Simulation summary

AlN(10$\bar{1}$0) (clean surface), surface Al atom (bonded to 3 N, and to F of the adsorbate; level with the adsorbate-free surface's top heavy atom; one of 4 alike) beside reacted MoF6 (split into F4Mo (on Al and N) and 2 × F (on Al)), coverage 1.08 × 10¹⁴ cm⁻² by r2SCAN+rVV10 (remark: other products may be lower) -> minimum Al–N bond length 1.78 Å, Al-N bond length (max) 1.92 Å, Al–F bond length to the adsorbate 1.81 Å
bare amorphous Al2O3, Cl atom (bonded to B, and to Al of the surface; one of 2 alike) of intact adsorbed BCl3, coverage 0.90 per nm² by HSE06 ΔSCF on r2SCAN+rVV10 geometries (remark: its lab check passed, but had no case like this; one small patch, and a learned potential made the glass; at best metastable, as a reacted form is lower; a bond of the surface opens) -> BE(Cl 2p3/2) relative to E$_{vac}$ of the surface prior to adsorption (single-line experimental calibration) 205.54 eV
gaseous Si(NMe2)3(OMe), name: tris(dimethylamino)(methoxy)silane by binary-encounter-Bethe (BEB) theory on G0W0 levels//ωB97X-D3(BJ) (remark: not checked against measurements) -> total electron ionization cross section at 10 eV 0.734 Å², total electron ionization cross section at 12 eV 1.85 Å², total electron ionization cross section at 15 eV 4.76 Å², total electron ionization cross section at 20 eV 12.1 Å², total electron ionization cross section at 30 eV 23.0 Å², total electron ionization cross section at 50 eV 32.0 Å²
a shorted capacitor of polar (Pca21) ZrO2 (001) between Mo(110) electrodes, 8 cation planes thick, bcc Mo strained to fit the film, abrupt single-domain model, polarization counted from cubic fluorite, with 1/2 F added for each outermost cation at its top interface, polarized toward the top interface by RPBE on r2SCAN+rVV10 geometries (remark: not checked against measurements) -> E$_⊥$ in the film (normal to the film plane, negative if opposing P) 0.8 MV/cm
MoCl$_5$(g) + (9/2) SiH$_4$(g) = MoSi$_2$(s) + (5/2) SiCl$_2$(g) + 9 H$_2$(g) by optB88-vdW//rev-vdW-DF2 (remark: this method missed its lab check, putting depositions too far uphill) -> ΔE$_{elec}$ of reaction -0.98 eV, reaction Gibbs energy at 200 °C with all gaseous species at partial pressures of 1 bar -4.67 eV, reaction Gibbs energy at 300 °C with all gaseous species at partial pressures of 1 bar -5.36 eV, reaction Gibbs energy at 400 °C with all gaseous species at partial pressures of 1 bar -6.06 eV
amorphous ZrO2 on amorphous Al2O3, O atom (bonded to 1 Al at 1.77 Å and 3 Zr at 2.00 to 2.72 Å; 2.2 Å from the defect's centre; 0.3 Å into the amorphous ZrO2 from the interface) at an O vacancy (charge 0; 0.5 Å into the amorphous Al2O3 from the interface) in a stack by r2SCAN ΔSCF on HSE06 geometries (remark: atoms' shifts narrowly missed their lab check; one small model of the interface) -> O 1s binding energy shift with respect to the same atom without the defect 0.22 eV
α-cristobalite SiO$_2$(101) surface with 4.9 single silanols/nm², etch step (*O)2SiF2 + HCl(g) + NH3(g) → (*O)SiClF2 + *OH + NH3(g) (HCl breaking the Si-O back bond, with NH3 as the proton's relay; once the site has reacted with 1 HF), 1.63 nm² slab model by RPBE//r2SCAN+rVV10 (remark: r2SCAN+rVV10 missed its lab check on barriers; a higher saddle may lie on the way; a proton is already shared or passed in the adsorbed state; the saddle covers only a later part of the step) -> E$_a$ (from the adsorbed state) 1.42 eV
gas-phase reaction Pt(CH$_3$O)$_2$F$_4$ + CH$_3$OH → Pt(CH$_3$O)$_3$F$_3$ + HF by ωB97M-V//ωB97X-D3(BJ) (remark: this method missed its lab check on transition metals' reaction enthalpies; strong spin-orbit coupling is left out) -> ΔH$_r$(T = 298 K) -23.9 kJ mol⁻¹, reaction Gibbs energy Δ$_r$G at 100 °C and 1 bar -16.5 kJ mol⁻¹, reaction Gibbs energy Δ$_r$G at 200 °C and 1 bar -14.3 kJ mol⁻¹, reaction Gibbs energy Δ$_r$G at 300 °C and 1 bar -12.2 kJ mol⁻¹, reaction Gibbs energy Δ$_r$G at 400 °C and 1 bar -10.2 kJ mol⁻¹
rutile SnO2 (space group P42/mnm), Fe on Sn's site, in its lowest form at each charge by hybrid DFT (HSE06) (remark: the supercell may bias an open shell's anisotropy; not checked against measurements) -> ΔE^f (q = -1, E$_F$ = E$_v$, hydrostatic, ΔV/V$_0$ = -1.5%) -41 meV, ΔE^f (q = -1, E$_F$ = E$_v$, hydrostatic, ΔV/V$_0$ = +1.5%) 35 meV, ΔE$_{form}$ (-2% biaxial strain, (001) plane, q = -1, E$_F$ at VBM) -33 meV, ΔE$_{form}$ (+2% biaxial strain, (001) plane, q = -1, E$_F$ at VBM) 8 meV, formation energy change ΔE$_{form}$ at the VBM for defect charge -1 (uniaxial stress ∥ [100], -1% strain) 0 meV, formation energy change ΔE$_{form}$ at the VBM for defect charge -1 (uniaxial stress ∥ [100], +1% strain) 4 meV
ferroelectric Pca2_1 ZrO$_2$(001) film sandwiched between W(110) electrodes under short-circuit conditions, 8 cation planes thick, bcc W strained to fit the film, abrupt single-domain model, polarization counted from cubic fluorite, with 1/2 F added for each outermost cation at its top interface, polarized toward the top interface by TASK on r2SCAN+rVV10 geometries (remark: the same calculation in HSE06 missed its lab check) -> Φ$_n$ (P pointing away from the interface) 1.89 eV, n-type SBH (polarization into the interface) 2.05 eV, depth of the valence-band maximum below the electrode Fermi level (P away from the interface) 3.23 eV, hole SBH at the interface on the head side of the polarization vector 3.06 eV
clean GaSb(110) surface, reaction N (adatom) + Sb (top layer) → N (top layer) + Sb (adatom) (incorporation of an adatom), lateral cell area of 1.58 nm² by rev-vdW-DF2//r2SCAN+rVV10 (remark: not checked against measurements; includes a rearrangement of the surface) -> incorporation energy E$_{inc}$, negative for favourable incorporation -0.75 eV
Ge(100)-(2×1) with H-Ge-Ge-H surface dimers, reaction Ge-H* + AlCl3 → Ge-Cl* + AlHCl2 (ligand's swap with surface hydrogen), lateral cell area of 1.28 nm² by HSE06-D3(BJ)//r2SCAN+rVV10 (remark: not checked against measurements) -> E$_a$ from the adsorbed state 0.81 eV, TS energy vs. separated reactants -0.24 eV, reverse activation barrier measured from the adsorbed final state 0.35 eV, overall barrier height, largest energy difference between any state and a later, higher one, counting desorption 1.70 eV
thermal ALD of RhAl on Al/Rh-terminated RhAl(110) from [RhCl(CO)2]2, then Al(CH3CH(CH2)CH3)3, doses: 10 Pa for 2 s then 100 Pa for 10 s, with 5 s purges by a mean-field microkinetic model on optB88-vdW//rev-vdW-DF2 (worse than guessing on published processes) (remark: this model missed its lab check; growth from the precursor alone may be false; the model has no sink for the precursor's carbon, so any that stays limits growth; self-limited growth, off the film's composition, with solid Al2O3 favoured) -> net Al loading per cycle at T = 100 °C 1.8 atoms/nm², net Rh loading per cycle at T = 100 °C 3.2 atoms/nm²
the gas-phase silylation CuI + SiH2Cl2 → Cu(SiHCl2) + HI by transition-state theory with Eckart tunneling on ωB97M-V//ωB97X-D3(BJ) (remark: not checked against measurements) -> log10 of the high-pressure-limit rate constant (cm³ molecule⁻¹ s⁻¹) at 100 °C -25.9, log10 of the high-pressure-limit rate constant (cm³ molecule⁻¹ s⁻¹) at 200 °C -23.1, log10 of the high-pressure-limit rate constant (cm³ molecule⁻¹ s⁻¹) at 300 °C -21.3, log10 of the high-pressure-limit rate constant (cm³ molecule⁻¹ s⁻¹) at 400 °C -20.0
initially bare diamond(100), with symmetric dimers (2×1), after adsorbing 15.8 HF per nm², A = 1.01 nm² per surface cell by r2SCAN+rVV10 (remark: r2SCAN+rVV10's magnetism here may be an artefact) -> q_H from Bader charge analysis, averaged over added H with 1 F in the first coordination shell 0.76 e, mean H-F bond length for added H bonded to 1 F 0.958 Å
Re (rhenium) (space group P6$_3$/mmc), free-standing (0001) nanofilm (thickness 4.02 nm), number of atomic layers N = 18 by DFT (r2SCAN) -> relaxed interlayer distance between layers 1 and 2 from the top 2.084 Å, relaxed interlayer distance between layers 2 and 3 from the top 2.319 Å, relaxed interlayer distance between layers 3 and 4 from the top 2.162 Å
amorphous indium-zinc oxide (5:1 In:Zn), In atom (bonded to 6 O at 2.13 to 2.25 Å), melt-quench model no. 5, without defects by HSE06 on r2SCAN geometries (remark: such values missed their lab check, which had only other elements; a learned potential made the glass) -> indium-115 quadrupolar coupling C_Q -103 MHz
amorphous indium gallium zinc oxide with an atomic ratio of In:Ga:Zn = 1:4:1, Zn atom (bonded to 4 O at 1.91 to 2.11 Å), melt-quench model no. 8, without defects by DFT (r2SCAN) (remark: such values missed their lab check; a learned potential made the glass) -> ⁶⁷Zn quadrupolar coupling constant C_Q -23.9 MHz, asymmetry parameter η of the electric field gradient tensor 0.62
reaction Pt(CH2)(CH3)(cod)* → Pt(CH3)(cod)* + CH2* on Pt(111), cod: 1,5-cyclooctadiene by harmonic transition-state theory on rev-vdW-DF2 (remark: this method missed its lab check on barriers) -> log10 k$_b$ (s⁻¹ per site, unit coverages) at 300 °C 6.1
rutile titanium dioxide (space group P4$_2$/mnm), Al atom occupying a Ti lattice site, total magnetization (μB): 1 for q = 0, 0 for q = -1 by hybrid DFT (HSE06) (remark: depends on the cell's size; the host itself traps this carrier about as well) -> acceptor level (0/−) above E$_v$ 0.35 eV, acceptor level (0/−) below E$_c$ 3.07 eV
W diffusion along the symmetric tilt grain boundary of hcp Ru with boundary plane (11$\bar{2}$3) and tilt axis [1$\bar{1}$00] by DFT (r2SCAN) (remark: this method missed its lab check; may depend on the cell's width) -> activation energy for migration of the W interstitial or interstitialcy along [11$\bar{2}$$\bar{2}$] 1.60 eV
otherwise clean InP(110), reaction SiH3* → SiH2* + H* (decomposition of an adsorbed fragment; the group's H moves to a surface P atom that is three or more bonds from its site, and its Si atom bonds to a surface In atom that is two bonds from its site) at two bonded surface atoms (In-SiH3 and P-H), 1.47 nm² cell by r2SCAN+rVV10 (remark: this method missed its lab check on barriers) -> barrier height 1.42 eV, E$_a$,rev 0.80 eV
excess fluorine atom in a-Ru$_{72}$B$_{28}$, in one cell, at the highest saddle of the easiest endless path, with nearby atoms B 1.89, Ru 2.11, Ru 2.22, Ru 2.27, Ru 2.28 Å away, without zero-point energy by DFT (r2SCAN) (remark: not checked against measurements; for H in metallic glasses such barriers are mostly above the measured ones; a learned potential made the glass) -> energy barrier to permeation per permeating atom measured from gas-phase F$_2$ 1.52 eV
ScAl (space group Pm-3m), Zr migration by the vacancy mechanism, on Sc's site, paired with a vacancy of Sc by optB86b-vdW on r2SCAN geometries (remark: not checked against measurements; the whole cell distorts, so it may depend on the cell's size; activation energies built on it missed their lab check) -> migration barrier in all three dimensions 1.58 eV, highest transition-state energy among the impurity hops, referenced to the ground-state impurity–vacancy complex 1.58 eV